First-principles data

a polar Pca2_1 ZrO₂(001) slab between the (110) faces of two molybdenum electrodes shorted together (10 cation planes thick, bcc Mo strained to fit the film, abrupt single-domain model, polarization counted from cubic fluorite, at the interface that the polarization points toward) was studied in r2SCAN+rVV10 (remark: not checked against measurements; the film reconstructed here), where its distance along the interface normal from the film's last cations to the 1st electrode layer equals 2.57 Å, its rumpling of the electrode's first atomic plane equals 0.32 Å, its electrode Bader charge (half nearest the interface) equals 0.45 e/nm², its avg. Bader charge, outermost film O equals -1.26 e and its largest outward offset of the film's O from its terminal cation layer equals 1.14 Å.
the TiN/o-HfO₂/TiN stack in short circuit ((001)-oriented Pca2_1 film, Ti-terminated (111) electrodes) (8 cation planes thick, rock-salt TiN strained to fit the film, abrupt single-domain model, polarization counted from cubic fluorite, with 1 O added for each outermost cation at its top interface, polarized away from the top interface, at the interface that the polarization points away from) was studied in r2SCAN+rVV10 (remark: not checked against measurements), where its distance along the interface normal from the film's last cations to the 1st electrode layer equals 2.84 Å, its rumpling of the electrode's first atomic plane equals 0.39 Å, its electrode Bader charge (half nearest the interface) equals 12.12 e/nm², its avg. Bader charge, outermost film O equals -1.31 e and its largest outward offset of the film's O from its terminal cation layer equals 1.81 Å.